Compound	Symmetry	Method	Remark	Enthalpy of mixing ΔH_mix from the I4/m end members K4InBr5 and K4InCl5 [meV atom⁻¹]
Br2Cl3InK4	C2/m	LDA (VWN)	doubtful: it includes the strain energy of another functional's geometry	6.507